DFT results

Task: estimate the r2SCAN meta-GGA result for an O atom (bonded to 2 In and 2 Ga; to 1 In and 2 Ga without the defect; 2.70 Å from the defect) at an O vacancy holding one H (charge -1; as H on metal; the missing O was bonded to 2 Ga and 1 Zn; nearest metals Zn at 1.5 Å, Ga at 1.7 Å, Ga at 2.1 Å, In at 3.3 Å and In at 3.8 Å) in low-density amorphous InGaZnO4 (5.24 g/cm³) (remark: such values missed their lab check; a learned potential made the glass; metals trap two of the electrons, and in HSE06 such forms are almost never as stable as charge +1).
Answer: ¹⁷O QCC (C_Q) -2.94 MHz and EFG asymmetry parameter η 0.49